DFT results

MgZn7Se8 (magnesium zinc selenide) in No. 216, Sc replacing Mg, alloy with ordered site occupancies by HSE06 -> nearest-neighbour Sc–Se distance, charge state +1 2.56 Å, distance of the Sc atom from the lattice site, charge +1 0.03 Å